First-principles data

When VFe (P4/mmm, #123) is calculated with PET-OMat-S (machine-learned potential), the formation enthalpy is -0.1 eV per atom.
We ran HSE06 hybrid DFT on ScAuS2 (R-3m, #166) (remark: doubtful: it includes the strain energy of another functional's geometry) and found that its formation enthalpy is -1.1 eV per atom.
When antiperovskite Yb3AlC (Pm-3m, #221) is calculated with SevenNet-0 (machine-learned potential), the formation enthalpy is 0.1 eV per atom.
We ran r²SCAN+D3(BJ) on bismuth selenobromide (BiSeBr) (P21/m, #11) and found that its formation enthalpy is -0.7 eV per atom.
We ran RPA@r²SCAN on fluorite-type bismuth dioxide and found that its formation enthalpy is -0.9 eV per atom.
When ZrTaTi2Si4 (Pmmm, #47) is calculated with r2SCAN meta-GGA, the formation enthalpy is -0.4 eV per atom.
When MgLa2O4 (Cmce, #64) is calculated with MS1, the formation enthalpy is -3.3 eV per atom.
When Nb5Ru (P4/mmm, #123) is calculated with DFT-LDA (remark: doubtful: it includes the strain energy of another functional's geometry), the formation enthalpy is -0.1 eV per atom.
When TiCrAl6 (P4/mmm) is calculated with MACE-MPA-0 (machine-learned potential), the formation enthalpy is -0.3 eV per atom.
We ran r²SCAN+rVV10 on RuF2I2 (Cmmm, #65) (remark: not the ground state; doubtful: it relaxed to a cell whose proportions differ from the given one's by over 8%) and found that its formation enthalpy is -1.2 eV per atom.
We ran PET-MAD-S 1.6 (machine-learned potential) on Cu2Ge2PBi3 (C2) and found that its formation enthalpy is 0.2 eV per atom.
When molybdenum monoarsenide (MoAs) (Cmcm, #63) is calculated with HSE06 hybrid DFT, the formation enthalpy is -0.2 eV per atom.
We ran DFT (PBEsol) on Fe6CoSi (P4/mmm) and found that its formation enthalpy is -0.2 eV per atom.
When Fe2Co3PdNi2 (Cmmm, #65) is calculated with DFT-LDA, the formation enthalpy is 0.0 eV per atom.
When MoNi2Ag (P4/mmm) is calculated with DFT (PBEsol), the formation enthalpy is 0.1 eV per atom.
We ran BEEF-vdW on HfTiMo2O10 (P-1, #2) (remark: doubtful: it includes the strain energy of another functional's geometry) and found that its formation enthalpy is -2.5 eV per atom.
We ran SCAN+rVV10 on K2Ca2SbBi (P4mm, #99) and found that its formation enthalpy is -0.8 eV per atom.
We ran r2SCAN meta-GGA on InMnVBr6 (P312, #149) and found that its formation enthalpy is -1.2 eV per atom.
When CdIn2GeAs4 (I-42m, #121) is calculated with r2SCAN meta-GGA, the formation enthalpy is -0.3 eV per atom.
We ran PET-OMAD-S (machine-learned potential) on NaAgTa2N4 (P1) and found that its formation enthalpy is -0.7 eV per atom.
When SrSnSe2 (Pmc21, #26) is calculated with MACE-MPA-0 (machine-learned potential), the formation enthalpy is -1.3 eV per atom.
When CScMo (P3m1) is calculated with r2SCAN meta-GGA, the formation enthalpy is -0.3 eV per atom.
When CdGaPSe (R3m) is calculated with vdW-DF2, the formation enthalpy is -0.4 eV per atom.
We ran r2SCAN meta-GGA on MnNi14Sn (P4/mmm, #123) and found that its formation enthalpy is 0.0 eV per atom.